{"formula": "C2N4O4Se3", "sg": "C2/c", "xc": "LDA", "remark": "doubtful: it includes the strain energy of another functional's geometry", "E_f [eV/atom]": 0.11}
{"formula": "CdHgZnTe3", "sg": "P3m1", "xc": "MACE-MPA-0 (machine-learned potential)", "average volume per atom [Å^3/atom]": 34.4}